Task: estimate the PBEsol result for a (11-20) slab of Ni-Cu-Al compound NiCu2Al in R3m (6.5 Å slab).
Answer: vacuum work function 4.50 eV

Task: estimate the HSE06 result for the Pd-Zn compound Pd5Zn6 in C2/m.
Answer: electronic density of states near the Fermi level (within about 0.4 eV) 0.252 states/eV per atom

Task: estimate the PBEsol result for K4Si2As3P in Cm.
Answer: B_0 24 GPa

Q: What does HISS give for a (110) slab of Zr-Zn-In compound Zr3ZnIn2 in P4/mmm (8.7 Å slab)?
A: The computed band-gap energy is 0.00 eV.

Task: estimate the HISS result for an isolated sheet of magnesium molybdate in C2/c (1L).
Answer: IP 9.95 eV

Q: What does PBEsol give for the cobalt lead silicide Co11Pb3Si2 in P4/mmm?
A: The volume per atom is 12.5 Å^3/atom.

Q: What does r2SCAN give for substitutional Hf in face-centered cubic zirconium (on 1 of 27 sublattice sites)?
A: The substitution energy is 0.10 eV.

Q: What does PET-OMAD-S (machine-learned potential) give for Y4Ag2InGa in R-3m?
A: The polycrystalline shear modulus in the Voigt-Reuss-Hill approximation is 27.16 GPa, the modulus of elasticity (Hill average) is 71.55 GPa, the C11 is 106.2 GPa, the C12 is 51.42 GPa, the C13 is 37.93 GPa and the C33 is 120.3 GPa.

Task: estimate the rVV10 result for the (110) Heusler InPd2Sc surface (6.9 Å slab).
Answer: vacuum work function 4.35 eV

Q: What does HSE06 give for neutral Sb on the Se site in Cu2AgSbSe4 in I-42m (32-site supercell)?
A: The electronic density of states near the Fermi level (within about 0.4 eV) is 0.215 states/eV per atom.

Q: What does LDA give for the (11-20) strontium zinc oxide surface in R-3m (5.7 Å slab) (remark: doubtful: it includes the strain energy of another functional's geometry)?
A: The E_surf is 0.65 J/m^2.

Q: What does PET-MAD-S 1.6 (machine-learned potential) give for neutral Zn on the La site (17-fold site) in La-Au-Zn compound La3Au3Zn8 in P-1 (28-atom host supercell, chemical potentials taken from the elemental phases)?
A: The E_f is 2.65 eV.